According to DFT (r2SCAN), F migration by the interstitial mechanism in Ti5Si3 [P63/mcm] (at the highest saddle for diffusion along [001], F next to 3 Ti) has an energy ħω of the lower of the two F modes transverse to the diffusion path (frozen lattice) of 45 meV and a higher F vibrational frequency ħω normal to the jump path in a rigid host lattice of 45 meV.